r2SCAN+rVV10 gives Pb8Tb18ZnI18 (P-3m1) (remark: 4f moments left out) a net magnetic moment μ of 0.04 μB/atom.
HSEsol gives RbKNaInCl$_6$ (No. 4) a net magnetic moment μ of 0.00 μB/atom.
r2SCAN predicts that Zr$_6$C$_5$ (No. 12) has a net magnetic moment μ of 0.00 μB/atom.
r2SCAN+rVV10 gives Bi2Mn4O17 (P-1) a net magnetic moment μ of 0.00 μB/atom.